Computed values

Task: estimate the DFT-r2SCAN result for La3IrIn5 (space group #189).
Answer: color coordinate L* 78, redness (a*) 1, yellowness (b*) -1 and C* 1